Calculated properties

When a Zn atom (bonded to 4 O; 3.25 Å from the defect) at an O vacancy (charge 0; the missing O was bonded to 2 In and 1 Ga; nearest metals Ga at 1.9 Å, In at 1.9 Å, In at 2.4 Å, Zn at 3.3 Å and Zn at 3.4 Å) in amorphous InGaZnO4 of low density (4.75 g/cm³) is calculated with r2SCAN meta-GGA (remark: not checked against measurements; a learned potential made the glass; the structure isn't a minimum in HSE06; with the core hole its sign may differ), the initial-state Zn 1s binding-energy shift (relative to its element's mean in the defect-free film) is 0.45 eV and the initial-state Zn 1s binding-energy shift (relative to the same atom without the defect) is 0.23 eV.
We ran r2SCAN meta-GGA on a Zn atom (bonded to 5 O; 2.71 Å from the defect) at interstitial H (charge -1; as H on metal; nearest metals Zn at 1.6 Å, Ga at 2.2 Å, Zn at 2.7 Å, Ga at 2.9 Å and In at 3.0 Å) in amorphous In-Ga-Zn oxide (In:Ga:Zn = 1:3:2) (remark: not checked against measurements; a learned potential made the glass; usually not the lowest form at this charge; without the cell's charged background, about 0.2 eV higher per unit of positive charge; with the core hole its sign may differ) and found that its initial-state Zn 1s binding-energy shift (relative to its element's mean in the defect-free film) is -0.16 eV and its initial-state Zn 1s binding-energy shift (relative to the same atom without the defect) is 0.03 eV.
We ran r2SCAN meta-GGA on a Zn atom (bonded to 4 O; 3.26 Å from the defect) at interstitial H (charge -1; as H on metal; nearest metals Zn at 1.7 Å, Zn at 1.8 Å, Zn at 2.2 Å, Zn at 2.7 Å and Zn at 2.9 Å) in amorphous 1:1:4 indium-gallium-zinc oxide (remark: not checked against measurements; a learned potential made the glass; usually not the lowest form at this charge; without the cell's charged background, about 0.2 eV higher per unit of positive charge; with the core hole its sign may differ) and found that its initial-state Zn 1s binding-energy shift (relative to its element's mean in the defect-free film) is -0.02 eV and its initial-state Zn 1s binding-energy shift (relative to the same atom without the defect) is -0.04 eV.
We ran r2SCAN meta-GGA on a Zn atom (bonded to 4 O; 2.93 Å from the defect) at an O vacancy (charge +2; the missing O was bonded to 3 In; nearest metals In at 2.1 Å, In at 2.3 Å, In at 2.9 Å, Zn at 2.9 Å and Zn at 3.1 Å) in amorphous indium zinc oxide with an atomic In:Zn ratio of 1:5 (remark: not checked against measurements; a learned potential made the glass; includes a lasting rearrangement of the glass; without the cell's charged background, about 0.2 eV higher per unit of positive charge; with the core hole its sign may differ) and found that its initial-state Zn 1s binding-energy shift (relative to its element's mean in the defect-free film) is -0.04 eV and its initial-state Zn 1s binding-energy shift (relative to the same atom without the defect) is -0.25 eV.
We ran r2SCAN meta-GGA on a Zn atom (bonded to 4 O; to 5 O without the defect; 2.59 Å from the defect) at an O vacancy holding one H (charge +1; as H on metal; the missing O was bonded to 1 In, 2 Ga and 1 Zn; nearest metals Ga at 1.8 Å, In at 2.0 Å, Ga at 2.5 Å, Zn at 2.6 Å and Ga at 3.7 Å) in amorphous 1:2:1 indium-gallium-zinc oxide (remark: not checked against measurements; a learned potential made the glass; without the cell's charged background, about 0.2 eV higher per unit of positive charge; with the core hole its sign may differ) and found that its initial-state Zn 1s binding-energy shift (relative to its element's mean in the defect-free film) is 0.51 eV and its initial-state Zn 1s binding-energy shift (relative to the same atom without the defect) is 0.22 eV.
We ran r2SCAN meta-GGA on a Zn atom (bonded to 4 O; 3.67 Å from the defect) at an O vacancy (charge 0; the missing O was bonded to 3 Ga; nearest metals Ga at 1.5 Å, Ga at 1.7 Å, Ga at 2.7 Å, Zn at 3.1 Å and Zn at 3.2 Å) in amorphous gallium zinc oxide with an atomic Ga:Zn ratio of 1:1 (remark: not checked against measurements; a learned potential made the glass; with the core hole its sign may differ) and found that its initial-state Zn 1s binding-energy shift (relative to its element's mean in the defect-free film) is -0.10 eV and its initial-state Zn 1s binding-energy shift (relative to the same atom without the defect) is -0.19 eV.
We ran r2SCAN meta-GGA on a Zn atom (bonded to 5 O; 3.92 Å from the defect) at an O vacancy holding one H (charge +1; as H on metal; the missing O was bonded to 2 In and 2 Zn; nearest metals In at 2.1 Å, In at 2.3 Å, Zn at 2.5 Å, Zn at 3.1 Å and In at 3.7 Å) in amorphous In-Ga-Zn oxide (In:Ga:Zn = 2:1:2) (remark: not checked against measurements; a learned potential made the glass; without the cell's charged background, about 0.2 eV higher per unit of positive charge; with the core hole its sign may differ) and found that its initial-state Zn 1s binding-energy shift (relative to its element's mean in the defect-free film) is 0.33 eV and its initial-state Zn 1s binding-energy shift (relative to the same atom without the defect) is 0.07 eV.
When a Zn atom (bonded to 4 O; 3.75 Å from the defect) at an O vacancy holding one H (charge -1; as H on metal; the missing O was bonded to 3 In; nearest metals In at 2.0 Å, In at 2.0 Å, In at 2.2 Å, In at 3.3 Å and In at 3.8 Å) in amorphous In-Zn oxide (In:Zn = 2:1) is calculated with r2SCAN meta-GGA (remark: not checked against measurements; a learned potential made the glass; the structure isn't a minimum in HSE06; it may ionize in a larger cell; metals trap two of the electrons, and in HSE06 such forms are almost never as stable as charge +1; includes a lasting rearrangement of the glass; without the cell's charged background, about 0.2 eV higher per unit of positive charge; with the core hole its sign may differ), the initial-state Zn 1s binding-energy shift (relative to its element's mean in the defect-free film) is -0.41 eV and the initial-state Zn 1s binding-energy shift (relative to the same atom without the defect) is -0.51 eV.
When a Zn atom (bonded to 4 O; to 5 O without the defect; 3.44 Å from the defect) at an O vacancy (charge +2; the missing O was bonded to 2 In and 1 Ga; nearest metals Ga at 2.4 Å, In at 2.6 Å, Ga at 3.2 Å, In at 3.3 Å and Zn at 3.4 Å) in amorphous 3:1:2 indium-gallium-zinc oxide is calculated with r2SCAN meta-GGA (remark: not checked against measurements; a learned potential made the glass; without the cell's charged background, about 0.2 eV higher per unit of positive charge; with the core hole its sign may differ), the initial-state Zn 1s binding-energy shift (relative to its element's mean in the defect-free film) is 0.33 eV and the initial-state Zn 1s binding-energy shift (relative to the same atom without the defect) is 0.30 eV.
When a Zn atom (bonded to 4 O; 3.65 Å from the defect) at interstitial H (charge +1; as a hydroxyl; nearest metals Zn at 2.4 Å, Zn at 2.5 Å, Zn at 2.7 Å, Ga at 2.9 Å and In at 2.9 Å) in amorphous 1:3:6 indium-gallium-zinc oxide is calculated with r2SCAN meta-GGA (remark: not checked against measurements; a learned potential made the glass; without the cell's charged background, about 0.2 eV higher per unit of positive charge; with the core hole its sign may differ), the initial-state Zn 1s binding-energy shift (relative to its element's mean in the defect-free film) is 0.03 eV and the initial-state Zn 1s binding-energy shift (relative to the same atom without the defect) is 0.00 eV.
We ran r2SCAN meta-GGA on a Zn atom (neighbours O at 1.90, 1.95 and 2.00 Å; H at 1.69 Å; nearest metal In at 3.06 Å; 1.69 Å from the defect) at interstitial H (charge -1; as H on metal; nearest metals Zn at 1.7 Å, In at 1.8 Å, Zn at 2.5 Å, In at 2.8 Å and Zn at 3.3 Å) in amorphous In-Zn oxide (In:Zn = 1:1) (remark: not checked against measurements; a learned potential made the glass; usually not the lowest form at this charge; without the cell's charged background, about 0.2 eV higher per unit of positive charge; with the core hole its sign may differ) and found that its initial-state Zn 1s binding-energy shift (relative to its element's mean in the defect-free film) is 0.21 eV and its initial-state Zn 1s binding-energy shift (relative to the same atom without the defect) is 0.13 eV.
We ran r2SCAN meta-GGA on a Zn atom (bonded to 4 O; 3.96 Å from the defect) at an O vacancy holding one H (charge -1; as H on metal; the missing O was bonded to 2 Ga and 1 Zn; nearest metals Ga at 1.6 Å, Ga at 1.7 Å, Zn at 2.1 Å, Zn at 2.6 Å and Zn at 3.5 Å) in amorphous gallium zinc oxide with an atomic Ga:Zn ratio of 1:2 (remark: not checked against measurements; a learned potential made the glass; metals trap two of the electrons, and in HSE06 such forms are almost never as stable as charge +1; without the cell's charged background, about 0.2 eV higher per unit of positive charge; with the core hole its sign may differ) and found that its initial-state Zn 1s binding-energy shift (relative to its element's mean in the defect-free film) is 0.02 eV and its initial-state Zn 1s binding-energy shift (relative to the same atom without the defect) is -0.20 eV.
When a Zn atom (bonded to 4 O; 3.77 Å from the defect) at an O vacancy holding two H (charge +2; as one H on metal and a hydroxyl; the missing O was bonded to 2 In and 2 Zn; nearest metals In at 2.0 Å, Zn at 2.5 Å, In at 2.8 Å, Zn at 3.1 Å and Zn at 3.5 Å) in amorphous In-Ga-Zn oxide (In:Ga:Zn = 1:1:2) is calculated with r2SCAN meta-GGA (remark: not checked against measurements; a learned potential made the glass; without the cell's charged background, about 0.2 eV higher per unit of positive charge; with the core hole its sign may differ), the initial-state Zn 1s binding-energy shift (relative to its element's mean in the defect-free film) is 0.23 eV and the initial-state Zn 1s binding-energy shift (relative to the same atom without the defect) is 0.36 eV.
We ran r2SCAN meta-GGA on a Zn atom (bonded to 5 O; 3.21 Å from the defect) at an O vacancy holding two H (charge 0; as two H on metals; the missing O was bonded to 1 In and 3 Zn; nearest metals Zn at 1.9 Å, Zn at 2.1 Å, Zn at 2.2 Å, In at 2.3 Å and Zn at 3.0 Å) in amorphous indium zinc oxide with an atomic In:Zn ratio of 1:3 (remark: not checked against measurements; a learned potential made the glass; with the core hole its sign may differ) and found that its initial-state Zn 1s binding-energy shift (relative to its element's mean in the defect-free film) is -0.17 eV and its initial-state Zn 1s binding-energy shift (relative to the same atom without the defect) is -0.04 eV.
When a Zn atom (bonded to 4 O; 3.62 Å from the defect) at an O vacancy holding two H (charge 0; as two H on metals; the missing O was bonded to 1 In and 2 Zn; nearest metals Zn at 2.2 Å, In at 2.2 Å, Zn at 2.4 Å, In at 2.9 Å and Zn at 3.2 Å) in amorphous 2:1:3 indium-gallium-zinc oxide is calculated with r2SCAN meta-GGA (remark: not checked against measurements; a learned potential made the glass; with the core hole its sign may differ), the initial-state Zn 1s binding-energy shift (relative to its element's mean in the defect-free film) is 0.15 eV and the initial-state Zn 1s binding-energy shift (relative to the same atom without the defect) is 0.09 eV.
We ran r2SCAN meta-GGA on a Zn atom (neighbours O at 1.91, 1.92, 2.02 and 2.02 Å; nearest metal In at 2.88 Å) in amorphous 4:2:3 indium-gallium-zinc oxide (quenched sample no. 1, free of defects) (remark: not checked against measurements; a learned potential made the glass) and found that its initial-state Zn 1s binding-energy shift (relative to its element's mean in the defect-free film) is 0.13 eV.
We ran r2SCAN meta-GGA on a Zn atom (bonded to 4 O; to 5 O without the defect; 2.09 Å from the defect) at an O vacancy (charge +2; the missing O was bonded to 3 In and 1 Zn; nearest metals Zn at 2.1 Å, In at 2.2 Å, In at 2.3 Å, In at 2.3 Å and Ga at 3.4 Å) in amorphous 10:1:1 indium-gallium-zinc oxide (remark: not checked against measurements; a learned potential made the glass; without the cell's charged background, about 0.2 eV higher per unit of positive charge; with the core hole its sign may differ) and found that its initial-state Zn 1s binding-energy shift (relative to its element's mean in the defect-free film) is -0.01 eV and its initial-state Zn 1s binding-energy shift (relative to the same atom without the defect) is 0.48 eV.
We ran r2SCAN meta-GGA on a Zn atom (bonded to 4 O; 3.73 Å from the defect) at an O vacancy holding one H (charge +1; as H on metal; the missing O was bonded to 2 In, 1 Ga and 1 Zn; nearest metals In at 2.0 Å, In at 2.2 Å, Zn at 2.5 Å, Ga at 2.8 Å and Zn at 3.6 Å) in amorphous 5:1:3 indium-gallium-zinc oxide (remark: not checked against measurements; a learned potential made the glass; the structure isn't a minimum in HSE06; without the cell's charged background, about 0.2 eV higher per unit of positive charge; with the core hole its sign may differ) and found that its initial-state Zn 1s binding-energy shift (relative to its element's mean in the defect-free film) is 0.18 eV and its initial-state Zn 1s binding-energy shift (relative to the same atom without the defect) is -0.01 eV.
We ran r2SCAN meta-GGA on a Zn atom (neighbours O at 1.89, 1.90, 1.95 and 1.98 Å; nearest metal Zn at 2.70 Å; 2.35 Å from the defect) at an O vacancy (charge +2; the missing O was bonded to 2 In and 1 Zn; nearest metals In at 2.2 Å, Zn at 2.4 Å, In at 2.4 Å, In at 3.1 Å and Zn at 3.2 Å) in amorphous 2:1:1 indium-gallium-zinc oxide (remark: not checked against measurements; a learned potential made the glass; without the cell's charged background, about 0.2 eV higher per unit of positive charge; with the core hole its sign may differ) and found that its initial-state Zn 1s binding-energy shift (relative to its element's mean in the defect-free film) is 0.30 eV and its initial-state Zn 1s binding-energy shift (relative to the same atom without the defect) is 0.38 eV.
When a Zn atom (bonded to 4 O; 3.40 Å from the defect) at interstitial H (charge -1; as a hydroxyl; nearest metals Ga at 2.5 Å, Ga at 2.5 Å, Zn at 2.9 Å, Ga at 3.0 Å and Ga at 3.2 Å) in amorphous gallium zinc oxide with an atomic Ga:Zn ratio of 2:1 is calculated with r2SCAN meta-GGA (remark: not checked against measurements; a learned potential made the glass; metals trap two of the electrons, and in HSE06 such forms are almost never as stable as charge +1; includes a lasting rearrangement of the glass; without the cell's charged background, about 0.2 eV higher per unit of positive charge; with the core hole its sign may differ), the initial-state Zn 1s binding-energy shift (relative to its element's mean in the defect-free film) is 0.49 eV and the initial-state Zn 1s binding-energy shift (relative to the same atom without the defect) is 0.03 eV.
When a Zn atom (bonded to 4 O; 3.60 Å from the defect) at an O vacancy holding one H (charge +1; as H on metal; the missing O was bonded to 3 In and 1 Ga; nearest metals Ga at 1.7 Å, In at 2.3 Å, In at 2.6 Å, In at 2.7 Å and In at 3.3 Å) in amorphous 3:1:1 indium-gallium-zinc oxide is calculated with r2SCAN meta-GGA (remark: not checked against measurements; a learned potential made the glass; without the cell's charged background, about 0.2 eV higher per unit of positive charge; with the core hole its sign may differ), the initial-state Zn 1s binding-energy shift (relative to its element's mean in the defect-free film) is 0.07 eV and the initial-state Zn 1s binding-energy shift (relative to the same atom without the defect) is 0.19 eV.